Computed values

Within WC, the (1 1 0) facet of zincblende indium phosphide in F$\bar{4}$3m (12.6 Å film) is found to have a calculated minimum direct band gap of 0.916 eV. In experiments on bulk InP (F-43m), the band gap is 1.35 eV (300 K). Within DFT-r2SCAN, the (0 0 1) facet of orthorhombic perovskite SZO in Pnma (8.6 Å film) is found to have a VBM depth below vacuum of 6.00 eV. HfO2 in P42/nmc was studied in revPBE, where its calculated electronic band gap equals 4.62 eV. Experiment gives HfO2 (monoclinic, P21/c) a band gap of 6.0 eV (approximate). Neutral interstitial cadmium in zincblende cadmium oxide (32-atom cell, O-rich) was studied in SevenNet-l3i5 (machine-learned potential), where its defect formation enthalpy ΔH$_f$ equals 4.14 eV. The (11$\bar{2}$0) facet of Co1 Ir1 in R$\bar{3}$m (7.8 Å film) was studied in DFT (LDA) (remark: doubtful), where its net spin moment equals 0.66 Bohr magnetons per atom. The (0001) facet of magnesium metagermanate ilmenite (18.6 Å film) was studied in PET-MAD-S 1.6 (machine-learned potential), where its surface formation energy equals 1.13 J/m2. Within DFT-r2SCAN, C1 N3 Ti4 in C2/m is found to have a density of states within about 0.2 eV of the Fermi energy of 0.354 states/eV per atom. Within DFT-PBEsol, Cd1 Mg3 S2 Se2 in Cmm2 is found to have a VRH shear modulus G of 16.38 GPa, a VRH-averaged elastic modulus E of 44.60 GPa, a maximum zone-centre phonon frequency ω$_{max}$ of the modelled cell of 328.2 1/cm, a Voigt-Reuss-Hill Poisson ratio ν$_{VRH}$ of 0.362, a speed of sound (longitudinal, polycrystalline) of 4.705 km/s and a v$_t$ (polycrystal) of 2.191 km/s. Within DFT-PBEsol, the (1 0 0) facet of B2 Fe1 Mn1 in Pmn2$_1$ (4.4 Å film) is found to have a density of states within about 0.2 eV of the Fermi energy of 0.629 states/eV per atom, a DOS spin polarization near E$_F$ of -54.94 % and a highest spin magnetic moment among all atomic sites of 2.300 μB. Within DFT-PBE, the (0 1 0) facet of calcium orthostannate (Ca$_2$SnO$_4$) in Pbam (4.8 Å film) is found to have a calculated electronic band gap of 2.47 eV. Measurements on bulk Ca2SnO4 (Pbam) find a band gap of 5.05 eV. The (11-20) surface of Hg2SSe in P3m1 (6.4 Å film) was studied in PBE+D3(BJ) (remark: doubtful: it includes the strain energy of another functional's geometry), where its surface formation energy equals 0.32 J/m2. The (100) surface of IrNiGaBi in Pmn21 (7.8 Å film) was studied in WC, where its E$_{vac}$ − E$_F$ equals 4.32 eV. The (10$\bar{1}$0) facet of N3 Sc2 Y1 in P$\bar{3}$m1 (11.3 Å film) was studied in DFT-PBEsol, where its density of states within about 0.2 eV of the Fermi energy equals 0.300 states/eV per atom. Se4 Sn1 Zr1 in P2/m was studied in DFT (LDA), where its ΔH$_f$ equals -0.79 eV atom⁻¹. Within SCAN, a neutral lithium interstitial defect in diamond cubic silicon in Fd$\bar{3}$m (32-atom cell, from the pure elements) (remark: doubtful: it includes the strain energy of another functional's geometry) is found to have a defect formation enthalpy ΔH$_f$ of 0.42 eV. Within PBE+D3, the (11$\bar{2}$0) facet of As1 Cl1 Mg2 in R3m (6.5 Å film) is found to have an E$_{vac}$ − E$_{CBM}$ of 4.00 eV.